Compound  System  Functional  Remark  Energy barrier for permeation from the gas phase to the highest saddle point on the most favourable path through the glass [eV]  E_a for diffusion (highest transition state on the easiest route through the glass vs. the most stable site) [eV]
ordinary-density a-SiO2 constructed with a bond-switching algorithm  one triplet O2 molecule, passing through one cell's bottleneck ring (9 Si, 9 O), centered 1.98 Å from the nearest glass atom before insertion, nearest contact O···O = 2.49 Å  r2SCAN on r2SCAN+rVV10 geometries  the same calculation in r2SCAN+rVV10 missed its lab check on average over such films; the glass is a bond-switching model; the search can miss sites where the gas takes an electron or reacts  0.94  1.03